DFT results

Formula; Case; Functional; Remark; Result
amorphous In-Zn mixed oxide with a molar In-to-Zn ratio of 1:5; O atom (bonded to 1 In and 2 Zn at 1.94 to 2.15 Å), melt-quench model no. 5, without defects; r²SCAN with semicore states; "such values missed their lab check; a learned potential made the glass"; ¹⁷O C_Q 2.31 MHz
amorphous In-Ga-Zn oxide (In:Ga:Zn = 10:1:1); "O atom (bonded to 4 In; 2.82 Å from the defect) at interstitial H (charge +1; as a hydroxyl; nearest metals In at 2.5 Å, In at 2.6 Å, In at 2.6 Å, In at 2.7 Å and In at 3.2 Å)"; HSE06 on r²SCAN geometries; "such values missed their lab check; a learned potential made the glass"; ¹⁷O C_Q 1.94 MHz
amorphous In-Ga-Zn oxide (In:Ga:Zn = 3:2:1); O atom (bonded to 2 In and 1 Ga at 1.85 to 2.15 Å), defect-free, quenched sample 6; LAK on r²SCAN geometries; "such values missed their lab check; a learned potential made the glass"; ¹⁷O C_Q 4.95 MHz
amorphous In-Ga-Zn oxide (In:Ga:Zn = 1:3:6); "O atom (bonded to 2 Ga and 1 Zn; 2.84 Å from the defect) at an O vacancy holding one H (charge -1; as H on metal; the missing O was bonded to 1 Ga and 3 Zn; nearest metals Ga at 1.8 Å, Zn at 2.0 Å, Zn at 2.0 Å, Zn at 2.6 Å and In at 3.3 Å)"; LAK on r²SCAN geometries; "such values missed their lab check; a learned potential made the glass; it may ionize in a larger cell; metals trap two of the electrons, and in HSE06 such forms are almost never as stable as charge +1"; ¹⁷O C_Q 3.99 MHz
amorphous In-Zn mixed oxide with a molar In-to-Zn ratio of 5:1; "O atom (bonded to 2 In and 2 Zn; 3.42 Å from the defect) at an O vacancy (charge +2; the missing O was bonded to 3 In and 1 Zn; nearest metals Zn at 1.3 Å, In at 2.3 Å, In at 2.4 Å, In at 2.9 Å and Zn at 3.2 Å)"; HSE06 on r²SCAN geometries; "such values missed their lab check; a learned potential made the glass; includes a lasting rearrangement of the glass"; ¹⁷O C_Q 2.64 MHz
amorphous In-Ga oxide (In:Ga = 1:5); "O atom (bonded to 3 Ga; 2.87 Å from the defect) at interstitial H (charge -1; as H on metal; nearest metals Ga at 1.6 Å, Ga at 2.3 Å, Ga at 2.4 Å, Ga at 2.8 Å and Ga at 3.0 Å)"; LAK on r²SCAN geometries; "such values missed their lab check; a learned potential made the glass; usually not the lowest form at this charge"; ¹⁷O C_Q 4.83 MHz
amorphous In-Ga oxide (In:Ga = 2:1); "O atom (bonded to 3 In and 1 Ga; 3.21 Å from the defect) at interstitial H (charge +1; as a hydroxyl; nearest metals Ga at 2.4 Å, In at 2.6 Å, Ga at 2.7 Å, In at 2.7 Å and Ga at 2.8 Å)"; DFT (r2SCAN); "such values missed their lab check; a learned potential made the glass; the sign means little, as η is near 1"; "¹⁷O C_Q -1.67 MHz; quadrupolar asymmetry 0.94"
amorphous In-Ga mixed oxide with a molar In-to-Ga ratio of 1:1; O atom (bonded to 2 In and 1 Ga at 1.83 to 2.14 Å), melt-quench model no. 7, without defects; LAK on r²SCAN geometries; "such values missed their lab check; a learned potential made the glass"; ¹⁷O C_Q 3.94 MHz
amorphous In-Ga-Zn oxide (In:Ga:Zn = 4:1:1); O atom (bonded to 3 In and 1 Ga at 1.93 to 2.26 Å), defect-free, quenched sample 5; LAK on r²SCAN geometries; "such values missed their lab check; a learned potential made the glass"; ¹⁷O C_Q -2.23 MHz
amorphous 3:1:1 indium-gallium-zinc oxide; "O atom (bonded to 3 In and 1 Zn; 3.17 Å from the defect) at interstitial H (charge -1; as a hydroxyl; nearest metals Zn at 2.3 Å, In at 2.4 Å, In at 2.5 Å, In at 3.0 Å and In at 3.2 Å)"; DFT (r2SCAN); "such values missed their lab check; a learned potential made the glass; it may ionize in a larger cell; metals trap two of the electrons, and in HSE06 such forms are almost never as stable as charge +1; the sign means little, as η is near 1"; "¹⁷O C_Q -2.12 MHz; quadrupolar asymmetry 0.91"
amorphous Ga-Zn oxide (Ga:Zn = 5:1); "O atom (bonded to 3 Ga; 3.93 Å from the defect) at an O vacancy with one H 2.0 Å away (charge -1; as H on metal; the missing O was bonded to 3 Ga; the metals nearest to the vacant site are Ga at 1.2 Å, Ga at 1.5 Å, Ga at 2.9 Å, Ga at 3.3 Å and Ga at 3.5 Å)"; HSE06 on r²SCAN geometries; "such values missed their lab check; a learned potential made the glass; metals trap two of the electrons; includes a lasting rearrangement of the glass"; ¹⁷O C_Q 6.17 MHz
amorphous Ga-Zn mixed oxide with a molar Ga-to-Zn ratio of 2:1; "O atom (bonded to 2 Ga and 1 Zn; 2.87 Å from the defect) at an O vacancy with one H 3.4 Å away (charge +1; as H on metal; the missing O was bonded to 2 Ga and 1 Zn; the metals nearest to the vacant site are Ga at 1.7 Å, Ga at 2.0 Å, Zn at 2.1 Å, Ga at 3.3 Å and Zn at 3.4 Å)"; HSE06 on r²SCAN geometries; "such values missed their lab check; a learned potential made the glass"; ¹⁷O C_Q 5.57 MHz
amorphous Ga-Zn mixed oxide with a molar Ga-to-Zn ratio of 1:1; "O atom (bonded to 1 Ga and 2 Zn; to 2 Ga and 1 Zn without the defect; 3.01 Å from the defect) at interstitial H (charge -1; as a hydroxyl; nearest metals Zn at 2.4 Å, Zn at 2.4 Å, Zn at 2.5 Å, Zn at 2.6 Å and Ga at 2.7 Å)"; HSE06 on r²SCAN geometries; "such values missed their lab check; a learned potential made the glass; metals trap two of the electrons; includes a lasting rearrangement of the glass"; ¹⁷O C_Q -3.19 MHz
amorphous Ga-Zn mixed oxide with a molar Ga-to-Zn ratio of 1:5; O atom (bonded to 1 Ga and 2 Zn at 1.81 to 2.00 Å), melt-quench model no. 5, without defects; LAK on r²SCAN geometries; "such values missed their lab check; a learned potential made the glass; the sign means little, as η is near 1"; ¹⁷O C_Q -3.65 MHz
amorphous 2:1:2 indium-gallium-zinc oxide; "O atom (bonded to 1 In and 2 Ga; 3.64 Å from the defect) at interstitial H (charge +1; as a hydroxyl; nearest metals In at 2.6 Å, Zn at 2.7 Å, In at 2.7 Å, Ga at 2.7 Å and In at 3.0 Å)"; DFT (r2SCAN); "such values missed their lab check; a learned potential made the glass"; "¹⁷O C_Q 5.15 MHz; quadrupolar asymmetry 0.57"
amorphous Ga-Zn mixed oxide with a molar Ga-to-Zn ratio of 1:2; "O atom (bonded to 3 Ga; 3.54 Å from the defect) at interstitial H (charge +1; as a hydroxyl; nearest metals Zn at 2.5 Å, Ga at 2.5 Å, Zn at 2.6 Å, Zn at 2.9 Å and Zn at 3.1 Å)"; DFT (r2SCAN); "such values missed their lab check; a learned potential made the glass"; "¹⁷O C_Q 5.67 MHz; quadrupolar asymmetry 0.42"